Computed values

- the gas-phase reaction Hf(NMe2)3(OSiMe3) → Hf(NMe2)3 + OSiMe3: a collision-limit estimate on ωB97M(2)//PBE0-D3(BJ) (remark: not checked against measurements) log10(k∞,max/s⁻¹) at 200 °C -46.2, log10(k∞,max/s⁻¹) at 300 °C -34.7, log10(k∞,max/s⁻¹) at 400 °C -26.6
- O vacancy with 2 added H atoms near the amorphous HfO₂/amorphous InGaZnO₄ interface, 6.3 Å from interface 1 on the amorphous InGaZnO₄ side: HSE06 hybrid DFT (remark: one site in one model; a nearby site is lower; a lower state of another sort isn't counted; a lower structure may be missing; the passivant doesn't stay bonded at the defect; includes a wider rearrangement of the stack; not checked against measurements) passivation energy gain relative to 2 free H atoms (positive = bound), for charge +2 both with and without the added atoms 5.71 eV, binding energy of 2 H relative to free atoms (positive = bound), with the Fermi level at the valence band maximum of amorphous InGaZnO₄ 10.67 eV, E_B (positive = exothermic binding) from 2 atomic H, midgap E_F in a-InGaZnO₄ 8.05 eV
- SiH2Cl2 adsorbed on bare C54-TiSi2(001), coverage 0.64 per nm², intact: optB88-vdW (remark: the thin slab distorts; the surface is metastable, as it has a lower form; at best metastable, as a reacted form is lower in r2SCAN+rVV10) d_min(Si_ads-Ti_surf) 2.58 Å
- MgCp2 adsorbed on bare Pt(111), non-dissociative adsorption, θ = 0.94 nm⁻²: rev-vdW-DF2 (remark: partly dissociated, with a bond stretched by over 18%) d_min(Mg_ads-Pt_surf) 2.64 Å
- the gas-phase ion-pair formation e⁻ + BMe2(O2CH) → BMe2⁺ + O2CH⁻ + e⁻: CCSD(T)//ωB97X-D3(BJ) (remark: not checked against measurements) thermodynamic threshold energy at 0 K 8.31 eV
- initially bare Ru(0001), after adsorbing 5.3 O per nm², reaction 1/2 O2(g) → O(surface), 0.76 nm² cell: RPBE//r2SCAN+rVV10 (remark: r2SCAN+rVV10 missed its lab check) coverage-averaged reaction energy, 0 → this coverage -2.45 eV, mean reaction energy between 4.0 nm⁻² and this coverage -1.96 eV
- a-InGaZnO₄ (cooling rate 270 K/ps), Zn atom (bonded to 4 O; 3.18 Å from the defect) at interstitial H (charge -1; as H on metal; nearest metals Zn at 1.6 Å, Zn at 1.8 Å, In at 2.7 Å, Zn at 3.2 Å and Zn at 3.6 Å): r2SCAN meta-GGA (remark: not checked against measurements; a learned potential made the glass; the structure isn't a minimum in HSE06; usually not the lowest form at this charge; without the cell's charged background, about 0.2 eV higher per unit of positive charge; with the core hole its sign may differ) ΔE_B(Zn 1s, initial state) with respect to the pristine-film Zn average 0.25 eV, initial-state zinc 1s core-electron binding energy minus that of the same atom without the defect -0.02 eV
- a free-standing (11-20) film of 10 cation layers cut from wurtzite (P63mc) ZnO, with 2 H2O taken up on each face per 29 Å² cell: LDA on r2SCAN+rVV10 geometries (remark: the same calculation in r2SCAN+rVV10 missed its lab check) γ_surf (mean of both faces, relative to the crystal and free H2O at 0 K) -0.59 J/m2, integral adsorption energy per H₂O, starting from the uncovered film (negative for exothermic uptake) -1.647 eV
- a-Ta₂O₅ with a surface OH coverage of 4.7 per nm², tricarbonyl(trimethylenemethane)ruthenium adsorbed on a full inhibitor layer of (dimethylamino)trimethylsilane (bound by SiMe3(NMe2) + H* → SiC3H9* + C2H7N; 3.9 per nm²), supercell area of 1.27 nm²: transition-state theory on r2SCAN+rVV10 (remark: not checked against measurements; one patch of a glass that a learned potential made; the slab has a lower form; with estimated vibrations) log10 of the first-order rate constant for molecular desorption in s⁻¹ at 150 °C 12.5
- O atom elimination from Hf(O)H₂ upon gas-phase electron capture to leave the HfH₂⁻ anion: r2SCAN-D4//ωB97X-D3(BJ) (remark: not checked against measurements) thermodynamic threshold energy at 0 K 7.39 eV
- CuAl (space group C2/m), stoichiometric crystal, cell with β = 125°: PBEsol + transition-state theory with r2SCAN vibrations (remark: the same calculation in r2SCAN missed its lab check on diffusion in compounds; leaves out a mechanism that could be faster; a lower path may exist) activation energy for net-transport (not tracer) diffusion of Al along the a axis at 300 °C 1.93 eV, log10 D_Al (cm²/s) at 100 °C, ∥ a, net transport, not tracer -26.6, log10 D_Al (cm²/s) at 300 °C, ∥ a, net transport, not tracer -17.6, log10 D_Al (cm²/s) at 400 °C, ∥ a, net transport, not tracer -15.0
- surface-fluorinated rutile TiO₂(110) with F coverages of 5.2 nm⁻² (terminal) and 5.2 nm⁻² (bridging), etch step *TiF + *O + HF(g) + HF(g) → *TiF-F + *O-H + HF(g) (HF splitting its H-F bond over TiF and O, with a second HF as the proton's relay), cell area 1.15 nm²: RPBE//r2SCAN+rVV10 (remark: not checked against measurements; sensitive to the slab's thickness; the surface is metastable, as it has a lower form) coadsorption energy of the two molecules before reaction (negative = bound) -0.06 eV, reaction energy at infinite separation of both reactants and products 0.96 eV, reaction energy from the separated reactants to the adsorbed products, before desorption 0.95 eV
- gas-phase ligand exchange Ru(EtCp)2 + AlH3 → RuH(EtCp) + AlH2(EtCp): transition-state theory with Eckart tunneling on PBE0-D3(BJ)//ωB97X-D3(BJ) (remark: not checked against measurements; in ωB97M-V at 300 °C it's limited by the products' separation, so only an upper bound) log10(k_∞/cm³ molecule⁻¹ s⁻¹) at 100 °C -43.8, log10(k_∞/cm³ molecule⁻¹ s⁻¹) at 200 °C -35.7, log10(k_∞/cm³ molecule⁻¹ s⁻¹) at 300 °C -30.4, log10(k_∞/cm³ molecule⁻¹ s⁻¹) at 400 °C -26.6
- amorphous Si₂₈B₆P₄O₇₅ (BPSG, 3 B : 2 P : 14 Si), reaction P-O + NH3 → P-NH2 + H-O of one molecule with one P-O bond, mean from a sample of 3 typical bonds: rev-vdW-DF2 on r2SCAN+rVV10 geometries (remark: the same calculation in r2SCAN+rVV10 missed its lab check on reaction energies; the glass is a bond-switching model) overall reaction energy from the free gas molecule and guest-free glass to the product (negative if downhill) 0.09 eV
- 3C-silicon carbide (space group F4̄3m, #216), W_Si, charge state +2: HSE06 hybrid DFT (remark: from a small supercell, whose images affect the defect strongly) W–C distance to the 4 nearest C neighbors 1.95 Å, W–C bond-stretching stiffness for each of the 4 C atoms closest to W 20.3 eV/Å²
- step H₂* + Cl* → HCl* + H* on the (111) facet of Cu: RPBE//rev-vdW-DF2 barrier height from the separately adsorbed reactants 1.09 eV